SOGGA gives Mo<sub>4</sub>Nb<sub>4</sub>W<sub>3</sub> (C2/m, no. 12) a density of states within about 0.4 eV of the Fermi level of 0.547 states/eV per atom.

r2SCAN meta-GGA predicts that Ge<sub>Bi</sub> (next to 8 Bi and 4 Sr) in ordered Sr<sub>0.5</sub>Ca<sub>0.5</sub>Bi<sub>3</sub> (P4/mmm, no. 123) (1 of 24 replaced) (remark: doubtful) has a density of states within about 0.4 eV of the Fermi level of 0.487 states/eV per atom.

r2SCAN+SOC predicts that MoN<sub>4</sub>Ta<sub>3</sub> (P2/m, no. 10) has a density of states within about 0.4 eV of the Fermi level of 0.338 states/eV per atom.

GGA-PBEsol predicts that Ni15PdPt16 (I4/mmm) has a density of states within about 0.4 eV of the Fermi level of 1.507 states/eV per atom, a spin polarisation near the Fermi level of -32.57 % and a largest spin moment on one atom of 0.738 μB.

mBEEF gives C<sub>5</sub>Hf<sub>4</sub>Ti<sub>4</sub> (R3m, no. 160) (remark: doubtful: the average over energy may be far from the value at the Fermi level itself, and can even change the other way) a density of states within about 0.4 eV of the Fermi level of 0.431 states/eV per atom.

r2SCAN+D3(BJ) predicts that Pt<sub>4</sub>Th<sub>3</sub> (R-3, no. 148) has a density of states within about 0.4 eV of the Fermi level of 0.608 states/eV per atom.

r2SCAN meta-GGA gives v<sub>Pd</sub><sup>0</sup> (site 4 of 4) in AuPd<sub>9</sub>Ta<sub>2</sub> (P4/mmm, no. 123) (simulation box of 24 atoms) a density of states within about 0.4 eV of the Fermi level of 0.336 states/eV per atom.

r2SCAN meta-GGA gives a neutral Al vacancy (next to 8 Cu) in RuNiCu8Al2 (P3m1) (36-atom cell) a density of states within about 0.4 eV of the Fermi level of 0.539 states/eV per atom.

HISS gives Al<sub>3</sub>Fe<sub>2</sub>Ni<sub>3</sub> (Amm2, no. 38) a density of states within about 0.4 eV of the Fermi level of 0.187 states/eV per atom, a spin polarisation near the Fermi level of 21.17 % and a largest spin moment on one atom of 3.376 μB.

DFT-LDA predicts that Bi<sub>Cu</sub> in Cr<sub>2</sub>CuSe<sub>4</sub> (I4<sub>1</sub>/amd, no. 141) (1 of 4 replaced) has a density of states within about 0.4 eV of the Fermi level of 0.312 states/eV per atom, a spin polarisation near the Fermi level of 76.52 %, a net spin moment of the cell of 22.04 μB and a largest spin moment on one atom of 3.183 μB.

r2SCAN meta-GGA predicts that Al<sub>4</sub>CoNi<sub>4</sub>Ti (P1, no. 1) has a density of states within about 0.4 eV of the Fermi level of 0.534 states/eV per atom.

GGA-PBEsol predicts that v<sub>Ti</sub><sup>0</sup> (13-fold site) in HfNTi<sub>4</sub> (P-1, no. 2) (simulation box of 36 atoms) has a density of states within about 0.4 eV of the Fermi level of 0.989 states/eV per atom.